First-principles data

CrP (P63/mmc), (11-20) surface, 9.1 Å film | LDA (remark: doubtful) | average nearest-neighbor distance: 2.215 angstrom | film thickness measured between the outermost atomic centers: 7.745 angstrom | shortest interatomic distance: 2.139 angstrom
HfTiZr3N5 (Imm2) | LDA | computed VBM–CBM gap: 0.0 eV
half-Heusler NiMnSb, (110) facet, thickness t = 4.2 Å | PBE | work function: 4.4 eV
ScBiSSeTe, 2D slab | LDA | computed VBM–CBM gap: 0.5 eV